DFT results

- tetragonal ordered Ba₀.₅Sr₀.₅MoO₄ (#119): DFT (r2SCAN) electron eff. mass (ab plane) 1.3 m0, effective mass of electrons along the crystallographic c axis 1.2 m0
- Cr2SeS3 (P3m1): r2SCAN+rVV10 electron eff. mass (ab plane) 2.6 m0
- trigonal Cs₃PbZn₂F₉ (#164): DFT (r2SCAN) electron eff. mass (ab plane) 0.53 m0, effective mass of electrons along the crystallographic c axis 0.56 m0
- orthorhombic Ag₂ZnAlF₇ (#74): DFT (r2SCAN) electron effective mass along the a axis 0.53 m0, conduction-band effective mass along b 0.55 m0, effective mass of electrons along the crystallographic c axis 0.55 m0
- monoclinic Na₃AlCr₂S₆ (#12): DFT (r2SCAN) me* (18° from [100]) 1.2 m0, conduction-band effective mass along b 1.3 m0, me* at 18° from the ab-plane normal 2.6 m0
- monoclinic CsInF₄·2H₂O (#15): DFT (r2SCAN) me* at 9° from the ab-plane normal 0.53 m0, me* (9° from [100]) 0.55 m0, conduction-band effective mass along b 0.61 m0
- tetragonal RbTlCl₂ (#123): r2SCAN+rVV10 electron eff. mass (ab plane) 0.37 m0, effective mass of electrons along the crystallographic c axis 0.21 m0
- tetragonal Tl₂CrCl₅ (#123): r2SCAN+U+rVV10 effective mass of electrons along the crystallographic c axis 0.31 m0
- SmBiW2O9 (Pnma): DFT (r2SCAN) effective mass of electrons along the crystallographic c axis 0.82 m0, conduction-band effective mass along b 1.4 m0
- triclinic C₁₄H₁₂CdN₈S₂ (#2): r2SCAN+rVV10 electron effective mass me* at 22° to [11̄0] 3.3 m0, electron effective mass me* at 10° to [110] 9.2 m0
- monoclinic Ga₃AsTe₂Se (#8): r2SCAN+rVV10 conduction-band effective mass at 4° from the c axis 0.11 m0, conduction-band effective mass along b 0.12 m0, effective mass of conduction electrons along a direction inclined 4° to the reciprocal lattice vector a* 0.21 m0
- orthorhombic NbO₂Br (#62): r2SCAN+rVV10 effective mass of electrons along the crystallographic c axis 0.42 m0, conduction-band effective mass along b 0.66 m0, electron effective mass along the a axis 8.9 m0